Within OFR2, VWTa2C4 in R-3m is found to have a volume of 10.4 Å³/atom.